DFT results

Compound & Space group & Theory & Remark & Energy of mixing from In2O3 and V2O3 in the R-3c structure [meV/atom] \\
\hline
VInO$_3$ & R3c & TM & doubtful: it includes the strain energy of another functional's geometry & 45.94 \\